Simulation summary

When a Ga atom (in C2H6Ga; bonded to 2 C, and to 2 O of the surface) of reacted GaMe3 (split into C2H6Ga (on O) and CH3O (with O from the slab, with no bond to the surface)) on bare Cu₂O(111) surface (adsorbed at a surface density of 0.81 × 10¹⁴ per cm²) is calculated with r2SCAN ΔSCF on r2SCAN+rVV10 geometries (remark: not checked against measurements; another termination may be more stable; the surface is metastable, as it has a lower form; includes a rearrangement of the slab; other products may be lower), the ΔBE(Ga 2p3/2) relative to Ga bonded to 3 C in GaMe3(g) is -1.18 eV, the initial-state component of the Ga 2p3/2 core-level shift (CLS) with respect to Ga bonded to 3 C in the free GaMe3 molecule is 0.27 eV and the Ga 2p3/2 final-state shift ΔEfs, referenced to Ga bonded to 3 C in the free TMGa molecule is -1.45 eV.
We ran PBEsol ΔSCF on r2SCAN+rVV10 geometries on a surface Ga atom (bonded to 5 O; 4.4 Å below the adsorbate-free surface's top heavy atom) beside intact adsorbed Pt(MeCp)Me3 on a-InGaZnO₄ (6.9 OH/nm²) (adsorbed at a surface density of 0.86 × 10¹⁴ per cm²) (remark: its lab check passed, but had no case like this; one small patch, and a learned potential made the glass; the surface is metastable, as it has a lower form; partly dissociated, with a bond stretched by over 18%; a bond of the surface opens) and found that its Ga 2p3/2 binding energy shift relative to the substrate peak is 0.29 eV.
When a surface Ga atom (bonded to 3 N, and to I of the adsorbate; level with the adsorbate-free surface's top heavy atom) beside reacted SiH2I2 (split into H2ISi (on Ga and N) and I (on Ga)) on bare GaN(10-10) surface (adsorbed at a surface density of 1.01 × 10¹⁴ per cm²) is calculated with PBEsol ΔSCF on r2SCAN+rVV10 geometries (remark: its lab check passed, but had no case like this; other products may be lower), the Ga 2p3/2 binding energy shift relative to the substrate peak is 0.85 eV.
We ran all-electron r2SCAN ΔSCF on r2SCAN+rVV10 geometries on a Ga atom (bonded to 3 F) of gaseous gallium trifluoride (GaF3) (in the isolated-molecule limit) (remark: its lab check passed, but lacked some of these elements) and found that its ΔBE(Ga 2p3/2) relative to Ga bonded to 3 C in GaMe3(g) is 3.94 eV.